Relaxed structures from a DFT study of Si on As's site at the As core of the 90° Shockley partial in AlAs (F-43m)

They can include metastable forms and reference structures, such as a clean host or a free molecule. Learned potentials proposed many of the starting structures, and made any amorphous part.

The defect in the dipole's cell (Al288As287Si, charge +1), relaxed in r2SCAN:
576
Lattice="19.6482 -19.728 0.0167 22.0094 19.728 -0.0284 0 0 16.0645" pbc="T T T"
As 20.436 -16.856 0.012
Al 22.729 -16.022 0.018
As 15.678 -13.569 0.011
As 22.631 -13.561 0.009
Al 18.002 -12.743 0.011
As 10.989 -10.275 0.022
As 17.977 -10.276 0.005
Al 20.3 -9.456 0.004
As 27.231 -6.995 0.001
Al 29.541 -6.199 0.022
Al 8.618 -6.131 0.016
As 36.272 -3.787 -0.004
As 8.535 -3.663 0.018
As 29.626 -3.746 0.018
Al 3.817 -2.866 0.014
Al 1.109 0.416 0.017
As 35.467 2.815 0.008
As 21.19 2.875 -0.009
Al 23.527 3.715 -0.009
Al 37.787 3.692 -0.014
Al 16.677 3.753 -0.006
As 30.647 6.118 0.036
As 16.74 6.191 0.002
As 23.635 6.173 -0.003
Al 19.046 7.001 -0.003
Al 25.969 6.988 0.004
Al 32.988 6.96 0.004
As 12.156 9.436 -0.011
As 19.064 9.451 0.004
As 26.002 9.454 0
Al 14.46 10.231 0.027
Al 21.367 10.283 -0.004
Al 28.33 10.278 0.012
As 21.325 12.741 -0.008
As 28.306 12.749 -0.005
Al 16.718 13.499 -0.002
Al 23.633 13.566 -0.011
As 23.519 16.025 -0.022
Al 18.88 16.833 -0.023
As 3.455 -0.418 0.081
Al 7.99 0.431 0.063
Al 30.647 3.631 0.092
As 14.431 12.668 0.073
Al 31.942 -2.941 0.225
Al 14.068 0.636 0.158
Si 32.516 -0.607 0.771
Al 11.52 0.649 1.527
As 34.752 -0.604 1.769
As 12.253 -3.605 1.868
Al 24.373 0.427 1.93
As 10.958 2.983 1.936
As 16.978 -16.851 2.013
Al 19.287 -16.021 2.021
As 19.173 -13.562 2.017
As 26.063 -13.52 1.994
Al 14.474 -12.776 2.019
Al 21.481 -12.738 2.016
As 14.476 -10.289 2.013
As 21.451 -10.279 2.01
As 28.335 -10.265 1.996
Al 16.811 -9.461 2.015
Al 30.65 -9.508 2.008
Al 9.826 -9.416 2.033
Al 23.755 -9.445 2.01
As 30.645 -7.082 2.014
As 16.858 -6.987 2.015
As 23.789 -6.989 2.006
As 9.839 -6.919 2.023
Al 19.197 -6.17 2.01
Al 26.099 -6.177 2.003
Al 12.188 -6.097 1.956
As 5.042 -3.67 2.028
As 19.331 -3.704 2.011
As 26.198 -3.719 1.997
Al 35.143 -3.015 2.023
Al 14.68 -2.857 1.975
Al 21.674 -2.864 1.998
Al 28.508 -2.921 2.002
As 28.834 -0.466 1.954
As 15.187 -0.428 2.041
As 22.014 -0.413 1.979
Al 17.507 0.422 2
Al 39.326 0.422 1.973
As 4.23 2.869 2.004
As 17.752 2.872 2
As 24.69 2.877 1.989
Al 34.181 3.567 2.017
Al 20.069 3.709 2
Al 27.065 3.676 1.999
Al 6.481 3.765 1.973
Al 13.233 3.826 1.997
As 27.139 6.148 2.007
As 34.148 6.073 2.002
As 13.293 6.247 2.005
As 20.174 6.165 2.005
Al 8.703 7.03 1.958
Al 15.607 7 2.013
Al 22.488 7.001 2.005
Al 29.487 6.957 2.049
As 15.614 9.436 2.03
As 29.512 9.446 2.021
As 22.522 9.462 2.005
Al 17.911 10.261 2.013
Al 24.841 10.29 2.006
As 17.869 12.711 2.013
As 24.815 12.755 2
Al 20.159 13.552 2.001
Al 27.135 13.591 2.005
As 20.042 16.008 1.987
Al 22.328 16.849 1.985
As 22.009 19.304 1.993
Al 32.938 -6.295 2.125
Al 7.364 -2.798 2.059
Al 4.661 0.428 2.058
As 7.06 -0.344 2.183
As 31.753 2.788 2.153
As 32.893 -3.877 2.256
Al 31.111 0.374 2.445
As 11.815 -0.42 3.732
Al 35.746 0.392 3.85
Al 11.179 -2.81 3.932
As 38.135 -0.424 3.933
Al 27.695 0.415 3.901
As 20.448 -16.854 4.027
Al 22.744 -16.023 4.033
As 15.677 -13.575 4.022
As 22.63 -13.568 4.024
Al 18.001 -12.748 4.022
Al 24.922 -12.734 4.018
As 10.99 -10.284 4.034
As 17.98 -10.283 4.019
As 24.884 -10.286 4.016
Al 20.301 -9.46 4.018
Al 27.185 -9.482 4.008
Al 13.316 -9.422 4.013
As 20.344 -6.998 4.014
As 27.186 -7.046 4.012
As 13.34 -6.927 3.993
Al 29.503 -6.324 4.018
Al 22.66 -6.163 4.011
Al 15.697 -6.141 4.018
Al 8.682 -6.031 4.035
As 29.49 -3.909 4.002
As 36.288 -3.772 4.044
As 15.8 -3.664 4.022
As 22.786 -3.704 4.006
As 8.71 -3.507 4.04
Al 3.802 -2.872 4.027
Al 18.187 -2.868 4.013
Al 25.107 -2.877 4.001
As 3.483 -0.416 4.034
As 18.541 -0.418 4.044
As 25.387 -0.421 3.979
Al 1.145 0.421 4.007
Al 14.086 0.429 4.04
Al 20.902 0.423 4.007
As 28.208 2.841 4.033
As 35.452 2.844 4.001
As 14.327 2.883 3.973
As 21.196 2.874 4.006
As 7.557 3.013 4.007
Al 16.631 3.705 4.005
Al 23.535 3.71 3.999
Al 37.788 3.688 3.985
Al 9.835 3.822 3.977
As 16.723 6.155 4.017
As 23.644 6.173 4.008
As 9.852 6.254 3.961
Al 32.989 6.948 4.015
Al 12.15 7.038 4.007
Al 19.031 6.982 4.012
Al 25.978 6.998 4.011
As 19.056 9.434 4.016
As 12.15 9.465 4.015
As 26.021 9.472 4.011
Al 14.468 10.215 4.047
Al 21.359 10.274 4.013
Al 28.353 10.313 4.021
As 21.321 12.732 4.008
As 28.36 12.803 4.008
Al 16.724 13.506 4.031
Al 23.626 13.56 4.005
As 23.509 16.019 3.994
Al 18.883 16.852 3.988
Al 30.624 3.626 4.142
As 30.643 6.112 4.084
As 14.453 12.642 4.09
Al 31.707 -3.032 4.248
Al 8.041 0.618 4.283
As 31.169 -0.619 4.799
Al 10.365 0.643 5.379
As 28.864 -0.615 5.788
As 34.815 -0.479 5.914
Al 39.315 0.417 5.938
As 10.972 2.961 5.94
As 16.962 -16.856 6.025
Al 19.278 -16.029 6.032
As 19.166 -13.568 6.033
As 26.062 -13.517 6.041
Al 14.511 -12.737 6.03
Al 21.476 -12.746 6.032
As 14.492 -10.263 6.019
As 21.443 -10.286 6.028
As 28.338 -10.262 6.018
Al 16.824 -9.45 6.024
Al 23.748 -9.456 6.022
Al 30.648 -9.487 6.042
Al 9.828 -9.42 6.042
As 30.643 -7.054 6.049
As 16.867 -6.983 6.016
As 23.774 -7.003 6.022
As 9.841 -6.922 6.039
Al 19.204 -6.169 6.02
Al 26.085 -6.208 6.022
Al 12.188 -6.092 6.02
As 26.156 -3.759 6.02
As 5.016 -3.701 6.028
As 19.336 -3.707 6.013
As 12.248 -3.596 6.02
Al 28.468 -3.034 6.001
Al 21.678 -2.867 6.015
Al 35.128 -2.942 6.031
Al 7.327 -2.823 6.035
As 22.009 -0.417 6.015
Al 24.338 0.44 6
As 4.222 2.875 6.034
As 17.736 2.865 6.016
As 24.67 2.888 6.016
Al 20.062 3.7 6.013
Al 27.03 3.703 6.015
Al 34.278 3.682 6.043
Al 6.482 3.767 6.038
Al 13.246 3.767 5.965
As 13.289 6.202 6
As 20.169 6.158 6.019
As 27.128 6.168 6.028
As 34.195 6.151 6.023
Al 8.707 7.028 5.984
Al 15.597 6.986 6.026
Al 22.487 6.992 6.016
As 22.519 9.452 6.019
As 29.507 9.463 6.037
Al 17.913 10.245 6.026
Al 24.838 10.277 6.019
As 17.881 12.691 6.026
As 24.805 12.74 6.012
Al 20.163 13.555 6.015
Al 27.124 13.569 6.011
As 20.047 16.015 5.998
Al 22.334 16.856 6.002
As 22.026 19.315 5.981
Al 32.947 -6.288 6.105
Al 14.658 -2.838 6.053
As 6.803 -0.413 6.141
As 15.004 -0.38 6.145
Al 4.509 0.419 6.087
Al 17.399 0.422 6.055
Al 29.473 6.982 6.065
As 15.613 9.424 6.052
As 32.907 -3.852 6.187
As 31.943 2.829 6.167
Al 32.592 0.442 6.477
As 10.354 -0.392 7.698
Al 10.861 -2.818 7.946
Al 27.935 0.418 7.913
Al 35.964 0.39 7.88
Al 9.868 3.8 7.945
As 20.437 -16.855 8.044
As 15.68 -13.565 8.043
As 22.632 -13.56 8.042
Al 18.005 -12.741 8.043
Al 24.916 -12.693 8.035
As 17.978 -10.274 8.037
As 24.897 -10.246 8.032
Al 20.3 -9.455 8.036
Al 13.323 -9.447 8.031
Al 27.206 -9.443 8.025
As 13.366 -6.968 8.008
As 20.341 -6.99 8.033
As 27.231 -6.993 8.032
Al 15.716 -6.167 8.028
Al 22.661 -6.16 8.031
Al 8.618 -6.131 8.049
As 36.281 -3.794 8.022
As 15.848 -3.702 8.023
As 22.79 -3.696 8.026
As 29.608 -3.741 8.048
Al 3.819 -2.866 8.047
Al 18.213 -2.882 8.026
Al 25.116 -2.862 8.021
As 18.565 -0.434 8.019
As 25.543 -0.415 7.951
As 38.276 -0.435 7.977
Al 20.892 0.425 8.012
As 35.476 2.826 8.039
As 7.633 2.89 8.021
As 21.189 2.875 8.023
As 28.237 2.86 8.003
As 14.352 3.03 8.015
Al 23.525 3.716 8.023
Al 37.8 3.699 8.018
Al 16.677 3.751 8.026
As 9.854 6.232 7.986
As 16.741 6.189 8.034
As 23.633 6.174 8.03
Al 12.157 7.006 8.01
Al 19.047 7 8.029
Al 25.966 6.99 8.036
Al 32.988 6.957 8.034
As 12.156 9.437 8.021
As 19.065 9.449 8.037
As 26.001 9.455 8.033
Al 21.368 10.282 8.028
Al 28.329 10.281 8.044
As 21.327 12.74 8.024
As 28.306 12.751 8.028
Al 16.724 13.489 8.028
Al 23.634 13.566 8.022
As 23.521 16.025 8.011
Al 18.888 16.829 8.009
Al 22.73 -16.02 8.05
As 10.988 -10.277 8.054
Al 29.542 -6.205 8.052
As 8.536 -3.663 8.051
As 3.459 -0.418 8.115
Al 1.115 0.418 8.051
Al 7.991 0.432 8.096
Al 30.638 3.625 8.125
As 30.648 6.112 8.068
Al 14.46 10.231 8.058
As 14.432 12.671 8.103
Al 14.069 0.635 8.19
Al 31.93 -3.015 8.258
As 32.483 -0.608 8.776
Al 11.519 0.648 9.561
As 34.785 -0.618 9.782
As 12.252 -3.605 9.9
As 16.982 -16.847 10.047
As 19.175 -13.56 10.049
As 26.064 -13.519 10.027
Al 21.483 -12.737 10.049
As 14.476 -10.289 10.045
As 21.452 -10.277 10.043
As 28.336 -10.263 10.029
Al 16.812 -9.461 10.047
Al 30.651 -9.508 10.041
Al 23.757 -9.444 10.043
As 30.645 -7.08 10.047
As 16.858 -6.987 10.048
As 23.79 -6.988 10.038
Al 19.197 -6.17 10.042
Al 26.1 -6.178 10.037
Al 12.188 -6.097 9.988
As 19.331 -3.704 10.043
As 26.198 -3.717 10.03
Al 14.679 -2.857 10.007
Al 21.674 -2.864 10.032
Al 28.508 -2.929 10.05
As 28.847 -0.471 9.973
As 22.012 -0.412 10.013
Al 17.506 0.421 10.033
Al 24.369 0.429 9.966
Al 39.331 0.428 10.005
As 4.231 2.87 10.036
As 17.752 2.871 10.033
As 24.688 2.879 10.022
As 10.959 2.984 9.968
Al 20.068 3.709 10.033
Al 27.062 3.679 10.034
Al 6.482 3.766 10.005
Al 13.233 3.826 10.03
As 27.138 6.15 10.039
As 34.148 6.074 10.035
As 13.293 6.248 10.036
As 20.173 6.165 10.038
Al 8.704 7.031 9.99
Al 15.608 6.999 10.044
Al 22.488 7.002 10.038
As 22.522 9.462 10.038
Al 17.912 10.259 10.045
Al 24.841 10.29 10.04
As 17.871 12.709 10.047
As 24.815 12.755 10.033
Al 20.161 13.55 10.033
Al 27.135 13.592 10.038
As 20.045 16.007 10.02
Al 22.331 16.849 10.017
As 22.01 19.305 10.024
Al 19.292 -16.018 10.054
Al 14.476 -12.775 10.052
Al 9.826 -9.417 10.065
As 9.839 -6.92 10.055
As 5.042 -3.669 10.061
Al 35.153 -3.049 10.051
Al 7.364 -2.798 10.092
As 15.186 -0.428 10.074
Al 4.664 0.428 10.092
Al 34.197 3.573 10.052
Al 29.485 6.958 10.079
As 15.615 9.435 10.06
As 29.511 9.446 10.051
Al 32.938 -6.298 10.155
As 7.062 -0.343 10.215
As 31.762 2.78 10.182
As 32.891 -3.866 10.299
Al 31.084 0.404 10.52
As 11.815 -0.421 11.766
Al 27.709 0.413 11.937
Al 35.741 0.406 11.931
As 24.885 -10.285 12.048
Al 27.186 -9.482 12.041
Al 13.316 -9.422 12.047
As 20.345 -6.997 12.046
As 27.188 -7.046 12.046
As 13.34 -6.927 12.026
Al 22.662 -6.163 12.045
As 29.497 -3.91 12.041
As 22.788 -3.703 12.038
Al 18.187 -2.868 12.046
Al 25.11 -2.876 12.036
Al 11.179 -2.81 11.965
As 25.397 -0.42 12.006
As 38.128 -0.426 11.952
Al 1.146 0.422 12.039
Al 20.901 0.423 12.041
As 14.327 2.883 12.006
As 21.195 2.875 12.038
As 35.453 2.852 12.041
As 7.557 3.013 12.039
Al 16.631 3.706 12.037
Al 23.535 3.711 12.033
Al 37.792 3.691 12.02
Al 9.835 3.822 12.009
As 16.723 6.156 12.049
As 23.644 6.174 12.041
As 9.852 6.253 11.993
Al 12.15 7.038 12.039
Al 19.03 6.982 12.045
Al 25.978 6.998 12.045
As 19.056 9.435 12.049
As 12.15 9.465 12.048
As 26.021 9.472 12.044
Al 21.359 10.274 12.046
As 21.32 12.732 12.042
As 28.36 12.803 12.04
Al 23.626 13.56 12.038
As 23.509 16.019 12.027
Al 18.882 16.849 12.019
As 20.449 -16.854 12.06
Al 22.745 -16.023 12.065
As 15.677 -13.573 12.055
As 22.631 -13.568 12.057
Al 18.002 -12.747 12.055
Al 24.923 -12.734 12.05
As 10.99 -10.284 12.066
As 17.98 -10.282 12.051
Al 20.301 -9.46 12.05
Al 29.505 -6.326 12.056
Al 15.697 -6.14 12.051
Al 8.683 -6.031 12.067
As 36.286 -3.772 12.083
As 15.8 -3.663 12.054
As 8.711 -3.507 12.073
Al 3.802 -2.872 12.06
As 3.483 -0.416 12.065
As 18.54 -0.418 12.077
Al 14.085 0.43 12.073
As 28.212 2.84 12.062
As 30.643 6.114 12.108
Al 32.99 6.949 12.051
Al 14.468 10.215 12.075
Al 28.353 10.313 12.053
As 14.452 12.642 12.118
Al 16.724 13.504 12.063
Al 30.628 3.63 12.182
Al 31.712 -3.032 12.312
Al 8.042 0.618 12.317
As 31.209 -0.608 12.846
Al 10.364 0.644 13.412
As 28.887 -0.619 13.812
As 16.868 -6.982 14.048
As 19.337 -3.706 14.045
Al 28.479 -3.038 14.049
Al 21.679 -2.867 14.047
As 34.795 -0.483 13.956
As 22.013 -0.417 14.045
Al 24.345 0.439 14.031
Al 39.308 0.416 13.972
As 17.735 2.866 14.049
As 24.672 2.887 14.047
As 10.973 2.962 13.972
Al 20.062 3.701 14.046
Al 13.246 3.767 13.997
As 13.289 6.203 14.032
Al 8.706 7.026 14.016
Al 22.487 6.992 14.049
As 24.805 12.739 14.045
Al 20.161 13.556 14.047
Al 27.124 13.568 14.044
As 20.043 16.017 14.031
Al 22.331 16.856 14.033
As 22.021 19.315 14.008
As 16.96 -16.857 14.058
Al 19.277 -16.03 14.065
As 19.165 -13.569 14.066
As 26.062 -13.518 14.074
Al 14.51 -12.736 14.065
Al 21.476 -12.746 14.065
As 14.492 -10.262 14.052
As 21.444 -10.286 14.06
As 28.337 -10.265 14.051
Al 23.748 -9.455 14.054
Al 30.646 -9.49 14.075
Al 9.828 -9.419 14.075
Al 16.825 -9.45 14.057
As 30.641 -7.06 14.085
As 23.776 -7.002 14.055
As 9.841 -6.922 14.071
Al 32.946 -6.294 14.137
Al 19.204 -6.168 14.052
Al 26.087 -6.207 14.057
Al 12.188 -6.092 14.052
As 26.162 -3.757 14.052
As 5.016 -3.702 14.06
As 12.248 -3.595 14.053
Al 35.113 -2.938 14.07
Al 7.327 -2.823 14.067
Al 14.658 -2.838 14.086
Al 4.508 0.418 14.119
Al 17.399 0.423 14.088
As 4.222 2.875 14.066
Al 27.034 3.7 14.05
Al 34.265 3.682 14.084
Al 6.482 3.767 14.071
As 20.169 6.159 14.052
As 27.13 6.166 14.059
As 34.196 6.153 14.057
Al 15.597 6.987 14.058
Al 29.475 6.98 14.096
As 15.611 9.426 14.083
As 22.519 9.453 14.052
As 29.508 9.462 14.067
Al 17.911 10.248 14.059
Al 24.838 10.277 14.052
As 17.878 12.694 14.062
As 32.906 -3.873 14.232
As 6.801 -0.413 14.173
As 15.004 -0.38 14.178
As 31.933 2.838 14.187
Al 32.573 0.45 14.609
As 10.353 -0.392 15.73
Al 27.949 0.416 15.949
Al 35.946 0.364 15.94
As 13.367 -6.967 16.041
Al 10.861 -2.818 15.979
As 25.55 -0.415 15.979
As 38.273 -0.434 16.005
Al 20.895 0.424 16.042
As 28.244 2.859 16.034
As 14.352 3.03 16.048
Al 9.867 3.8 15.978
As 9.853 6.231 16.019
Al 12.157 7.006 16.042
Al 24.915 -12.694 16.067
As 24.896 -10.248 16.065
Al 13.323 -9.446 16.064
Al 27.204 -9.444 16.058
As 20.341 -6.991 16.065
Al 15.717 -6.166 16.061
Al 22.661 -6.161 16.063
As 15.849 -3.702 16.055
As 22.792 -3.696 16.058
Al 18.213 -2.882 16.058
Al 25.119 -2.862 16.053
As 18.567 -0.434 16.05
As 7.632 2.889 16.053
